Q: What does harmonic transition-state theory on rev-vdW-DF2 give for C₂H₂* dissociation to 2 CH* on Ru(0001) pre-covered with 3.9 O atoms/nm² (1.02 nm² cell) (remark: this method missed its lab check on clean surfaces' barriers; any barrier to entering the layer is left out)?
A: The log10 of the reaction probability per collision from the gas (300 °C, if the layer doesn't block it) is 0.0.

Q: What does scalar-relativistic ωB97M-V give for the lithium–scandium neutral-atom pair in isolation (lowest electronic state found, head-on collision, by centre-of-mass energy) (remark: not checked against measurements)?
A: The distance of closest approach (at 1 eV) is 1.876 Å, the distance of closest approach (at 3 eV) is 1.521 Å, the distance of closest approach (at 10 eV) is 1.180 Å, the distance of closest approach (at 30 eV) is 0.921 Å, the distance of closest approach (at 100 eV) is 0.634 Å and the distance of closest approach (at 300 eV) is 0.4192 Å.

Task: estimate the optB88-vdW//r²SCAN+rVV10 result for an inhibitor layer of trichloro(propyl)silane (bound by Si(nPr)Cl3 → SiC3H7* + 3 Cl*) on clean Mo(110) (1.54 nm² cell) (remark: r2SCAN+rVV10 missed its lab check on layers' densities and losses; the first product reacted further).
Answer: saturation coverage (until sites run out or further molecules gain over 2.1 eV less than the first) 2.0 molecules per nm²

Task: estimate the r²SCAN+rVV10 result for the etch step *WO2 + *F → WO2F(g) (the W is an adatom, and takes F from the terrace) on F-covered W(110) (3.5 F atoms per nm² on the terrace) (1.13 nm² cell) (remark: not checked against measurements; a higher saddle may lie on the way; the open-shell product is less sure).
Answer: overall barrier (largest rise from any state to a later one, desorption included) 5.73 eV